| crystal | case | theory | remark | result |
|---|---|---|---|---|
| low-density amorphous InGaZnO$_4$ (5.53 g/cm³) | O atom (neighbours Ga at 1.85 Å (which has 4 O), In at 2.07 Å (4 O), In at 2.16 Å (5 O); 2.84 Å from the defect) at an O vacancy (charge +2; the missing O was bonded to 1 In, 1 Ga and 1 Zn; nearest metals Ga at 1.8 Å, Zn at 1.8 Å, In at 2.2 Å, Zn at 2.8 Å and Zn at 3.3 Å) | r2SCAN ΔSCF | not checked against measurements; a learned potential made the glass; without the cell's charged background, about 0.2 eV higher per unit of positive charge | core-level O 1s binding-energy shift (relative to its element's mean in the defect-free film) -0.02 eV |
| SiO2 on Si0.75Ge0.25(001) strained to Si | O atom (bonded to 2 Si at 1.65 Å with an angle of 147°; 4.2 Å from the defect's centre; 0.2 Å into the Si0.75Ge0.25 from the interface) at interstitial H (charge -1; 0.2 Å into the amorphous SiO2 from the interface) in a stack | r2SCAN ΔSCF on HSE06 geometries | atoms' shifts narrowly missed their lab check; one small model of the interface; the alloy is an ordered stand-in; includes this model's interface dipole | core-level O 1s binding-energy shift (relative to the mean line inside the amorphous SiO2 without the defect) -1.57 eV |
| amorphous oxide of In and Ga in the atomic ratio 2:1 | O atom (of a hydroxyl; neighbours In at 2.08 Å (which has 4 O), In at 2.14 Å (6 O); H at 1.025 Å; 1.03 Å from the defect) at an O vacancy holding two H (charge +2; as one H on metal and a hydroxyl; the missing O was bonded to 3 In and 1 Ga; nearest metals In at 2.1 Å, Ga at 2.1 Å, In at 2.4 Å, In at 2.6 Å and In at 3.3 Å) | r2SCAN ΔSCF | a learned potential made the glass; without the cell's charged background, about 0.2 eV higher per unit of positive charge | core-level O 1s binding-energy shift (relative to its element's mean in the defect-free film) 1.07 eV |
| Rh(111) (clean surface) | O atom (in C4MoO4; bonded to C; O-C 1.14 Å; one of 2 alike) of reacted Mo(CO)6 (split into C4MoO4 (on Rh) and 2 × CO (on Rh)), at a coverage of 1.01/nm² | r2SCAN ΔSCF on r2SCAN+rVV10 geometries | not checked against measurements; other products may be lower; a charge-transfer final state, so the main line may lie higher | core-level O 1s binding-energy shift (relative to O bonded to C in gaseous hexacarbonylmolybdenum, after adding the adsorbate-free surface's work function) -3.08 eV; final-state (screening) part of the O 1s shift (relative to O bonded to C in gaseous hexacarbonylmolybdenum, after adding the adsorbate-free surface's work function) -2.44 eV |
| amorphous HfO2 on amorphous InGaZn4O7 | O atom (bonded to 3 Hf at 2.05 to 2.43 Å; 4.3 Å into the amorphous HfO2 from the interface) in a stack | PBEsol ΔSCF on HSE06 geometries | atoms' shifts narrowly missed their lab check; one small model of the interface; includes this model's interface dipole | core-level O 1s binding-energy shift (relative to the mean line inside the amorphous InGaZn4O7) -0.82 eV; initial-state part of the O 1s shift (relative to the mean line inside the amorphous InGaZn4O7) -1.03 eV; final-state (screening) part of the O 1s shift (relative to the mean line inside the amorphous InGaZn4O7) 0.21 eV |
| Al2O3 on Si(001) | O atom (bonded to 4 Al at 1.82 to 2.29 Å; 5.4 Å into the amorphous Al2O3 from the interface) in a stack | HSE06 ΔSCF | atoms' shifts narrowly missed their lab check; one small model of the interface | core-level O 1s binding-energy shift (relative to the mean line inside the amorphous Al2O3) 0.50 eV |
| amorphous oxide with a metal composition of In:Ga:Zn = 3:1:2 | O atom (neighbours Zn at 1.92 Å (which has 4 O), Zn at 1.97 Å (4 O), Zn at 2.06 Å (5 O), In at 2.14 Å (5 O)), no defects, quench #3 | LAK ΔSCF on r2SCAN geometries | not checked against measurements; a learned potential made the glass | core-level O 1s binding-energy shift (relative to its element's mean in the defect-free film) -0.41 eV |
| a-HfO$_2$-coated a-SiO$_2$ | O atom (bonded to 3 Hf at 2.02 to 2.21 Å; 2.0 Å from the defect's centre; 3.5 Å into the amorphous HfO2 from the interface) at an O vacancy (charge 0; 2.7 Å into the amorphous HfO2 from the interface) in a stack | HSE06 ΔSCF | atoms' shifts narrowly missed their lab check; one small model of the interface | core-level O 1s binding-energy shift (relative to the same atom without the defect) 0.10 eV |
| amorphous oxide of In and Ga in the atomic ratio 3:1 | O atom (of a hydroxyl; neighbours In at 2.21 Å (which has 6 O), In at 2.25 Å (6 O), In at 2.41 Å (7 O); H at 0.973 Å; 0.97 Å from the defect) at interstitial H (charge +1; as a hydroxyl; nearest metals In at 2.7 Å, In at 2.8 Å, In at 2.8 Å, Ga at 3.0 Å and In at 3.2 Å) | LAK ΔSCF on r2SCAN geometries | a learned potential made the glass; includes a lasting rearrangement of the glass; without the cell's charged background, about 0.2 eV higher per unit of positive charge | core-level O 1s binding-energy shift (relative to its element's mean in the defect-free film) 1.59 eV |
| surface-hydroxylated m-HfO$_2$($\bar{1}$11) (2.3 OH_t and 2.3 OH_br per nm²) | O atom (bonded to C, and to Hf of the surface; one of 2 alike) of intact adsorbed CO2, at a coverage of 0.76/nm² | r2SCAN ΔSCF on r2SCAN+rVV10 geometries | not checked against measurements; at best metastable, as a reacted form is lower | core-level O 1s binding-energy shift (relative to O bonded to C in gaseous CO2) -4.44 eV; initial-state part of the O 1s shift (relative to O bonded to C in gaseous CO2) -1.87 eV; final-state (screening) part of the O 1s shift (relative to O bonded to C in gaseous CO2) -2.57 eV |
| SiO$_2$/Si(001) stack (structure 2) | O atom (bonded to 2 Si at 1.62 to 1.64 Å with an angle of 142°; 3.5 Å from the defect's centre; 1.4 Å into the amorphous SiO2 from the interface) at a Si dangling bond (backed by three Si, a model of the Pb1 centre) (charge +1; 1.4 Å into the Si from the interface) in a stack | PBEsol ΔSCF on HSE06 geometries | atoms' shifts narrowly missed their lab check; one small model of the interface | core-level O 1s binding-energy shift (relative to the same atom without the defect) 0.34 eV; initial-state part of the O 1s shift (relative to the same atom without the defect) 0.44 eV; final-state (screening) part of the O 1s shift (relative to the same atom without the defect) -0.10 eV |
| corundum (Al$_2$O$_3$) | Pd$_{Al}$ center, charge +1, atom: O with 3 Al at 1.89 to 2.04 Å and 1 Pd at 1.99 Å, 2.0 Å from the defect | HSE06 ΔSCF on r2SCAN geometries | such values missed their lab check | core-level O 1s binding-energy shift (relative to the perfect crystal) 0.83 eV |